DFT results

[PBEsol on r2SCAN+rVV10 geometries] short-circuited ZrB2(0001)/Al0.75Sc0.25N(0001)/ZrB2(0001) capacitor with a wurtzite film and Zr-terminated electrodes, 8 cation monolayers, alloy ordered with zigzag chains of the minor cation, misfit taken up by straining the AlB2-type ZrB2, atomically abrupt interfaces, no domain walls (remark: not checked against measurements; carriers spilled into the film in r2SCAN+rVV10, so barriers and fields reflect a pinned band edge, not the interface): out-of-plane electric field in the film (negative if it opposes the polarization) = 10.0 MV/cm
[TASK on r2SCAN+rVV10 geometries] a shorted capacitor of polar (Pca21) ZrO2 (111) between Mo-ended MoN(0001) electrodes, 6 cation planes thick, NiAs-type MoN strained to fit the film, abrupt single-domain model, polarization counted from cubic fluorite (remark: not checked against measurements; the film became distorted at an interface): out-of-plane electric field in the film (negative if it opposes the polarization) = -1.7 MV/cm
[TASK on r2SCAN+rVV10 geometries] parallel-plate capacitor of wurtzite-type AlN(0001) with both Rh(110) plates grounded, monodomain ferroelectric 8 cation layers thick, fcc Rh constrained to its in-plane lattice, abrupt interfaces (remark: not checked against measurements): out-of-plane electric field in the film (negative if it opposes the polarization) = -6.5 MV/cm
[PBEsol on r2SCAN+rVV10 geometries] MFM capacitor at V = 0 (film: Pca21 Hf0.5Zr0.5O2 (001), both electrodes: ZrB2 (0001) with Zr termination), tFE = 8 cation layers, ordered alloy, ZrB2 (AlB2 type) strained to match the FE, single domain, abrupt electrode/FE interfaces, P = 0 for cubic fluorite (remark: not checked against measurements; the film became distorted at an interface): out-of-plane electric field in the film (negative if it opposes the polarization) = -2.0 MV/cm
[RPBE on r2SCAN+rVV10 geometries] capacitor stack at 0 V (film: wurtzite AlN (0001), both electrodes: Ti (0001)), 8 cation planes thick, hcp Ti strained to fit the film, single domain (remark: not checked against measurements; the electrode is strained by up to 5.9%; an interface reacted): out-of-plane electric field in the film (negative if it opposes the polarization) = 5.8 MV/cm
[r2SCAN+rVV10] ferroelectric o-phase (Pca21) Hf0.5Zr0.5O2 (001) layer between two grounded W (110) contacts, 8-cation-layer monodomain film, cation-ordered, biaxially strained by -1%, sharp interfaces, bcc W electrodes strained to the film lattice, P referenced to cubic fluorite (remark: not checked against measurements): out-of-plane electric field in the film (negative if it opposes the polarization) = 1.3 MV/cm
[LDA on r2SCAN+rVV10 geometries] IrAl(110)/Pca2_1-HfO2(001)/IrAl(110) heterostructure under short-circuit boundary conditions, 8 cation monolayers, single-domain state, abrupt contacts to CsCl-type IrAl strained onto the film, P defined relative to centrosymmetric cubic fluorite (remark: not checked against measurements; sensitive to the k-mesh): out-of-plane electric field in the film (negative if it opposes the polarization) = 0.0 MV/cm
[RPBE on r2SCAN+rVV10 geometries] parallel-plate capacitor of wurtzite-type Al0.67Sc0.33N(0001) with both Pt(111) plates grounded, 8 cation planes thick, ordered alloy with zigzag chains of the rarer cation, fcc Pt strained to fit the film, abrupt single-domain model, with 1/3 N removed for each outermost cation at its top interface, polarized toward the top interface (remark: not checked against measurements; a band edge may be pinned at the Fermi level): out-of-plane electric field in the film (negative if it opposes the polarization) = -7.0 MV/cm